TiTa3N4 [Pm-3m] / r2SCAN meta-GGA / difference in %R between polarizations (λ = 555 nm) 0 points
In4Se2S3 [C2/m, No. 12] / r2SCAN+rVV10 / difference in %R between polarizations (λ = 555 nm) 6 points
Cu7S3Cl4 [P3m1, No. 156] / r2SCAN meta-GGA / difference in %R between polarizations (λ = 555 nm) 3 points
strontium yttrium oxide (Sr3YO4) [Pm-3m, No. 221] / r2SCAN meta-GGA / difference in %R between polarizations (λ = 555 nm) 0 points
Mo2W2TlNa2O12 [P-4m2, No. 115] / r2SCAN meta-GGA / difference in %R between polarizations (λ = 555 nm) 4 points
Mg2La8P3S6 [R-3m, No. 166] / r2SCAN+rVV10 / difference in %R between polarizations (λ = 555 nm) 3 points
Cs7B12H12 [Pm-3, No. 200], wavelength: 555, thickness: 200 / r2SCAN meta-GGA / difference in %R between polarizations (λ = 555 nm) 0 points
ordered Sr0.5Ca0.5NiH3 [P4/nmm, No. 129] / r2SCAN meta-GGA / difference in %R between polarizations (λ = 555 nm) 2 points
Ti2O2N [Immm, No. 71] / r2SCAN meta-GGA / difference in %R between polarizations (λ = 555 nm) 34 points
RbB4N4 [P-6m2, No. 187] / r2SCAN meta-GGA / difference in %R between polarizations (λ = 555 nm) 45 points
cubic NbSrO3 / r2SCAN meta-GGA / difference in %R between polarizations (λ = 555 nm) 0 points
Y3N2S [P-3m1] / r2SCAN meta-GGA / difference in %R between polarizations (λ = 555 nm) 11 points
Ti7O8N3 [C2/m], wavelength: 555, thickness: 200 / DFT (PBEsol) / difference in %R between polarizations (λ = 555 nm) 4 points
cesium copper nickel selenide (Cs2Cu5NiSe6) [P-4m2, No. 115], wavelength: 555, thickness: 200 / r2SCAN meta-GGA / difference in %R between polarizations (λ = 555 nm) 0 points
W4MoReO16F2 [C2/m] / r2SCAN meta-GGA / difference in %R between polarizations (λ = 555 nm) 12 points
potassium magnesium antimonide (K2MgSb) [P4/nmm, No. 129] / r2SCAN meta-GGA / difference in %R between polarizations (λ = 555 nm) 3 points